DFT results

According to r2SCAN+U, CoF₉K₃Mg₂ in P3̄m1, no. 164 has a mean spins with what they induce (Co) of 3 μB. According to r²SCAN, PdPtV₂ in P4/mmm, no. 123 (remark: With all its spins parallel, the crystal lies 54 meV per spin above this order in r2SCAN, which is far less than in the model. So its spins don't follow the model, and none of these values can be relied on) has a mean spins with what they induce (V) of 1.33 μB. At the r²SCAN level, CeO₆Sr₂Tc in P2₁/c, no. 14 shows a mean spins with what they induce (Tc) of 3 μB. According to r²SCAN, RuPO4 in Cmcm has a mean spins with what they induce (Ru) of 1 μB. According to r2SCAN+U, α-manganese oxyhydroxide has a mean spins with what they induce (Mn) of 4 μB. At the r2SCAN+U level, O₇P₂V in Fdd2, no. 43 shows a mean spins with what they induce (V) of 1 μB. According to r2SCAN+U, NiO₆Sc₂Ti in R3, no. 146 has a mean spins with what they induce (Ni) of 2 μB. According to r2SCAN+U, K₂MnO₇V₂ in P4̄2₁m, no. 113 has a mean spins with what they induce (Mn) of 5 μB. According to r²SCAN, Ag₂F₈ScSr in P1̄, no. 2 has a mean spins with what they induce (Ag) of 0.50 μB. According to r²SCAN, Co₈NiS₈ pentlandite (remark: With all its spins parallel, the crystal lies 1.8 meV per spin above this order in r2SCAN, which is far less than in the model. So its spins don't follow the model, and none of these values can be relied on) has a mean spins with what they induce (Co) of 0.34 μB. According to r²SCAN, KY2Ti2O5S2 in P4/mmm has a mean spins with what they induce (Ti) of 0.50 μB. At the r²SCAN level, CSb₂ScY₃ in Immm, no. 71 shows a mean spins with what they induce (Sc) of 0.52 μB. According to r2SCAN+U, lithium manganese phosphate (LiMnPO₄) in Pnma, no. 62 has a mean spins with what they induce (Mn) of 5 μB. At the r2SCAN+U level, perovskite MnO₃V in Pnma, no. 62 shows a mean spins with what they induce (Mn) of 5 μB and a mean spins with what they induce (V) of 1 μB. At the r²SCAN level, Sr2Fe2OS2F2 in I4/mmm shows a mean spins with what they induce (Fe) of 4 μB. According to r2SCAN+U, CrMgO₅P in C2/c, no. 15 has a mean spins with what they induce (Cr) of 3 μB.